First-principles data

TaSn₂S₄Se₂, Cl(S) (next to 3 Sn) in a sheet, 1 out of 12 / HSE06 (remark: doubtful: it includes the strain energy of another functional's geometry) / substitution energy: -0.45 eV
Sr₈Bi₄OF₂ (I4/mmm, No. 139), Ge(Bi) (14-fold site), 1 out of 8 / r2SCAN+D3(BJ) / substitution energy: 2.10 eV
Cs2CaCd2O4 (C2/m), F substituting for O (6-fold site), 1 in 12 / SevenNet-0 (machine-learned potential) / substitution energy: -1.92 eV
orthorhombic PdSe₂, Re(Pd), 1 out of 8 / r²SCAN / substitution energy: 0.31 eV